Simulation summary

At the RPBE level, diffusion of the Si self-interstitial along the (114)[1-10] symmetric tilt grain boundary in C11b MoSi2 (remark: not checked against measurements) shows a segregation energy relative to the same defect in bulk MoSi2 (negative = favourable) of -3.58 eV.

At the RPBE level, diffusion of the Mo vacancy along the coincidence interface of tetragonal MoSi2(110) with bcc Ta(110) (matched at 3:7 surface cells, rotated by 24.7°, Ta strained by 1.4% and -3.1%) (remark: the same calculation in r2SCAN missed its lab check; an idealized interface) shows a segregation energy relative to the same defect in bulk MoSi2 (negative = favourable) of -1.00 eV.

According to DFT (PBEsol), diffusion of the Si vacancy along the coincidence interface of tetragonal MoSi2(110) with N-terminated WC-type TaN(0001) (4:9 heterointerface supercell, azimuthal angle 0.1°, misfit strain of 2.8% and 2.5% accommodated in TaN) (remark: the same calculation in r2SCAN missed its lab check; an idealized interface) has a segregation energy relative to the same defect in bulk MoSi2 (negative = favourable) of -1.72 eV.

According to r2SCAN meta-GGA, diffusion of the Si self-interstitial along the coincidence interface of tetragonal MoSi2(110) with β-Si3N4(0001) (3:1 heterointerface supercell, azimuthal angle 29.9°, misfit strain of 3.1% and 2.8% accommodated in Si3N4) (remark: this method missed its lab check; an idealized interface) has a segregation energy relative to the same defect in bulk MoSi2 (negative = favourable) of -6.22 eV.

According to r2SCAN meta-GGA, diffusion of the Si vacancy along the coincidence interface of tetragonal MoSi2(110) with N-terminated wurtzite AlN(000-1) (4:9 heterointerface supercell, azimuthal angle 0.1°, misfit strain of -2.8% and -3.1% accommodated in AlN) (remark: this method missed its lab check; an idealized interface) has a segregation energy relative to the same defect in bulk MoSi2 (negative = favourable) of -1.51 eV.